Calculated properties

Compound, Space group, System, Functional, Remark, Result
CaMgAl4, F-43m, "Cd substituting for Al, 6.25% Cd", HISS+SOC, -, electronic density of states near the Fermi level (within about 0.4 eV) 0.432 states/eV per atom
(010)-oriented CuLaSe3Sr surface, P2_1/m, 4.1-Å-thick slab, HSE06 hybrid DFT, -, E_vac − E_CBM 2.76 eV
(11-20)-oriented B8 barium oxide surface, -, 3.7-Å-thick slab, DFT (PBEsol), -, surface energy σ 0.35 J m-2
Mg3MoN4, Pmn2_1, "silver dopant on a magnesium site (site 1 of 2), 1/12 substitution", optB88-vdW, doubtful: it includes the strain energy of another functional's geometry, substitutional energy 4.75 eV
Ag4AlCdIn2La2, P4mm, -, revTPSS, doubtful: it includes the strain energy of another functional's geometry, enthalpy of formation -0.24 eV/atom
Ca2Pd3Ga, R-3m, -, AM05, -, electronic density of states near the Fermi level (within about 0.4 eV) 0.392 states/eV per atom
WC-type niobium nitride, -, "rhenium dopant on a niobium site, 1/18 substitution", MACE-MPA-0 (machine-learned potential), -, substitutional energy 2.71 eV
AlCo2Zr2, P4/mbm, "neutral oxygen interstitial, 30 atoms/cell", r2SCAN meta-GGA, -, max. displacement of host atoms 0.761 Å
Sc2Se3, Fddd, -, DFT (PBEsol), -, average volume per atom 23.2 Å³ per atom
ZrTi2Ni4Si4, Immm, -, DFT (PBEsol), -, average volume per atom 13.0 Å³ per atom
Mo7W, P4/mmm, "neutral molybdenum-on-tungsten antisite defect, W-rich environment, 32 atoms per supercell", MACE-MPA-0 (machine-learned potential), -, ΔE_f 0.00 eV
GeRhSi2Sr, I4mm, "neutral rhodium vacancy defect, 25 atoms/cell", HSE06 hybrid DFT, -, electronic density of states near the Fermi level (within about 0.4 eV) 0.311 states/eV per atom